perfect crystal of CsCl-type IrAl, pulled normal to (112) at 0 K with the lateral lattice held and no shear, in its smallest cell, which allows no slip, tension positive | RPBE | σn at ε = 0% 0.1 GPa | σn at ε = 3% 9.2 GPa | σn at ε = 6% 15.9 GPa | σn at ε = 9% 20.9 GPa | σn at ε = 12% 24.3 GPa | σn at ε = 15% 26.4 GPa
Cl segregated to a substitutional site at the Σ5 (210)[001] STGB in fcc Cu, one Cl atom per 0.14 nm² of boundary, pulled along its normal at 0 K with the lateral lattice held, 30-site bicrystal 3.6 Å across at its narrowest with boundaries 12 Å apart, strain counted from the clean bicrystal's length, tension positive | r2SCAN | σn at ε = 0% -11.5 GPa | σn at ε = 3% -8.4 GPa | σn at ε = 6% -5.8 GPa | σn at ε = 9% -2.9 GPa | σn at ε = 12% -2.0 GPa | σn at ε = 15% 1.2 GPa
perfect body-centred cubic Mo, pulled normal to (332) at 0 K with the lateral lattice held and no shear, in its smallest cell, which allows no slip, tension positive | PBEsol | σn at ε = 33.75% 46.5 GPa | σn at ε = 34.5% 46.4 GPa | σn at ε = 36% 46.2 GPa | σn at ε = 39% 45.8 GPa | σn at ε = 42% 45.4 GPa
fcc Al with Cd in place of Al at its Σ7 (321)[-111] symmetric tilt grain boundary, one Cd atom per 0.30 nm² of boundary, pulled along its normal at 0 K with the lateral lattice held, 52-site bicrystal 4.9 Å across at its narrowest with boundaries 14 Å apart, strain counted from the clean bicrystal's length, tension positive | PBEsol | σn at ε = 15.75% 6.4 GPa | σn at ε = 18% 6.1 GPa | σn at ε = 21% 6.9 GPa
perfect crystal of fluorite NiSi2, pulled normal to (111) at 0 K with the lateral lattice held and no shear, in its smallest cell, which allows no slip, tension positive | RPBE | σn at ε = 36% 24.3 GPa | σn at ε = 39% 24.4 GPa | σn at ε = 39.75% 24.4 GPa | σn at ε = 40.5% 24.4 GPa | σn at ε = 42% 24.3 GPa | σn at ε = 45% 23.9 GPa
the Σ5 (210)[001] symmetric tilt grain boundary in CsCl-type NiAl, pulled along its normal at 0 K with the lateral lattice held, 88-site bicrystal 5.7 Å across at its narrowest with boundaries 14 Å apart, 450 eV cutoff, strain counted from the clean bicrystal's length, tension positive | PBEsol | σn at ε = 0% 0.2 GPa | σn at ε = 3% 7.2 GPa | σn at ε = 6% 11.9 GPa | σn at ε = 9% 15.7 GPa | σn at ε = 12% 18.8 GPa | σn at ε = 13.5% 19.9 GPa
Σ = 9 (114) symmetric tilt boundary about [1-10] in bcc tungsten decorated with interstitial oxygen, one O atom per 0.21 nm² of boundary, pulled along its normal at 0 K with the lateral lattice held, 34-site bicrystal 4.5 Å across at its narrowest with boundaries 13 Å apart, strain counted from the clean bicrystal's length, tension positive | RPBE (remark: not fully relaxed) | σn at ε = 18% 14.5 GPa | σn at ε = 21% 14.9 GPa
perfect crystal of C11b MoSi2, pulled normal to (112) at 0 K with the lateral lattice held and no shear, in its smallest cell, which allows no slip, tension positive | r2SCAN | σn at ε = 15.75% 36.9 GPa | σn at ε = 16.5% 36.7 GPa | σn at ε = 18% 35.8 GPa | σn at ε = 21% 31.5 GPa | σn at ε = 24% 27.2 GPa